Computed values

Formula	Symmetry	Case	Functional	Remark	Result
4H-SiC	#186	Ru at an interstitial site, 4H polytype, charge -1, spin 1/2, about C1 symmetry, nucleus: Ru with 4 C at 2.00 to 2.17 Å and 6 Si at 2.16 to 2.48 Å, part of the defect and with the most spin	HSE	transition-metal guests' couplings missed their lab check; the orbital term is left out, and may be large	principal ¹⁰¹Ru hyperfine value (smallest in size) 5.40 MHz; principal ¹⁰¹Ru hyperfine value (middle in size) 42.2 MHz; principal ¹⁰¹Ru hyperfine value (largest in size) 70.1 MHz; core-polarization part of the isotropic ¹⁰¹Ru hyperfine coupling 8.89 MHz
ZnTe	F-43m	Fe on Zn's site, neutral, 4 unpaired electrons	r²SCAN	-	displacement of Fe from the lattice site 0.00 Å
amorphous In-Ga oxide (In:Ga = 1:1)	-	12 O atoms (those within 4 Å of the defect) at an O vacancy (charge +2; the missing O was bonded to 1 In and 2 Ga; nearest metals Ga at 1.8 Å, Ga at 2.3 Å, In at 2.5 Å, In at 3.1 Å and In at 3.4 Å)	r²SCAN	not checked against measurements; a learned potential made the glass; without the cell's charged background, about 0.2 eV higher per unit of positive charge	mean initial-state O 1s binding-energy shift (relative to the same atoms without the defect) -0.02 eV
(001) facet of monoclinic-phase HfO2, fluorinated to 7.6 bridging F per nm²	-	C atom (in C5HF6O2; bonded to H and 2 C) of reacted hexafluoroacetylacetone (enol) (split into C5HF6O2 (on Hf) and H (on O)), coverage 0.95 per nm²	HSE06 ΔSCF on r2SCAN+rVV10 geometries	not checked against measurements; one of several forms of this termination; the surface is metastable, as it has a lower form; other products may be lower	core-level C 1s binding-energy shift (relative to C bonded to H and 2 C in gaseous Hhfac) -1.10 eV